- amorphous InGaZnO4 (cooled at 270 K/ps), Ga atom (bonded to 4 O; 3.78 Å from the defect) at an O vacancy (charge +2; the missing O was bonded to 1 In, 1 Ga and 1 Zn; nearest metals Zn at 2.0 Å, In at 2.3 Å, Ga at 2.5 Å, Zn at 3.1 Å and In at 3.3 Å): LAK on r²SCAN geometries (remark: such values missed their lab check; a learned potential made the glass; the sign means little, as η is near 1) C_Q(⁷¹Ga) -8.3 MHz
- amorphous indium gallium zinc oxide with an atomic ratio of In:Ga:Zn = 2:2:1, Ga atom (bonded to 5 O; 3.66 Å from the defect) at interstitial H (charge +1; as a hydroxyl; nearest metals Ga at 2.4 Å, In at 2.5 Å, Ga at 2.5 Å, Zn at 2.6 Å and Ga at 2.9 Å): LAK on r²SCAN geometries (remark: such values missed their lab check; a learned potential made the glass) C_Q(⁷¹Ga) -8.4 MHz
- amorphous indium gallium zinc oxide with an atomic ratio of In:Ga:Zn = 1:3:2, Ga atom (bonded to 4 O; 3.69 Å from the defect) at an O vacancy (charge +2; the missing O was bonded to 2 In and 2 Zn; nearest metals In at 2.0 Å, In at 2.2 Å, Zn at 2.7 Å, Zn at 3.2 Å and Zn at 3.7 Å): HSE06 on r²SCAN geometries (remark: such values missed their lab check; a learned potential made the glass; the sign means little, as η is near 1) C_Q(⁷¹Ga) 9.2 MHz
- amorphous indium gallium zinc oxide with an atomic ratio of In:Ga:Zn = 2:1:2, Ga atom (neighbours O at 1.84, 1.85, 1.88 and 1.90 Å; nearest metal Zn at 2.89 Å; 3.3 Å from the defect) at an O vacancy (charge +2; the missing O was bonded to 2 In, 1 Ga and 1 Zn; nearest metals Zn at 1.9 Å, Ga at 2.0 Å, In at 2.4 Å, In at 2.6 Å and Ga at 3.3 Å): LAK on r²SCAN geometries (remark: such values missed their lab check; a learned potential made the glass) C_Q(⁷¹Ga) 18.2 MHz, EFG asymmetry parameter η 0.55